Calculated properties

1. Tl3NbS4 [I-43m]: DFT-PBEsol lowest optical phonon at the zone centre (negative if imaginary) 28.26 cm⁻¹, mean electronic relative permittivity 7.665, long-wavelength refractive index (mean over directions) 2.769, birefringence (extraordinary less ordinary index) 0.000
2. Tl<sub>3</sub>In<sub>2</sub>Cl<sub>2</sub>Br<sub>3</sub> [Cm], (001) in-plane biaxial strain of +2.4%: hybrid DFT (HSE06) volume 37.3 Å³/atom
3. ZnZr<sub>3</sub>N (zinc zirconium nitride) [Pmmm]: DFT-PBEsol lowest optical phonon at the zone centre (negative if imaginary) 99.40 cm⁻¹
4. Ag<sub>2</sub>CdGeSeTe<sub>3</sub> [Cm], uniaxially strained by +1% along [100]: MACE-MPA-0 (machine-learned potential) energy relative to the unstrained cell 0.304 meV/atom, uniaxial stress, positive in tension 0.305 GPa